{"compound": "a shorted capacitor of polar (Pca21) Hf0.5Zr0.5O2 (001) between Ti-ended TiN(111) electrodes", "system": "8 cation planes thick, ordered alloy, rock-salt TiN strained to fit the film, abrupt single-domain model, polarization counted from cubic fluorite, with Nb in place of all the outermost cations and 1/2 O added for each outermost cation at its top interface, polarized away from the top interface, at the interface that the polarization points toward", "method": "r2SCAN+rVV10", "remark": "not checked against measurements; the film became distorted at an interface; the film reconstructed here", "area-normalised count of contacts from film zirconium to electrode titanium [per nm²]": 13.9, "shortest Zr(film)–Ti(electrode) distance [Å]": 2.90, "average Zr(film)–Ti(electrode) contact distance [Å]": 3.38}
{"compound": "a shorted capacitor of polar (Pca21) ZrO2 (001) between B-ended TiB2(0001) electrodes", "system": "8 cation planes thick, AlB2-type TiB2 strained to fit the film, abrupt single-domain model, polarization counted from cubic fluorite, at the interface that the polarization points toward", "method": "r2SCAN+rVV10", "remark": "not checked against measurements; the film reconstructed here", "area-normalised count of contacts from film zirconium to electrode titanium [per nm²]": 5.0, "shortest Zr(film)–Ti(electrode) distance [Å]": 3.56, "average Zr(film)–Ti(electrode) contact distance [Å]": 3.75}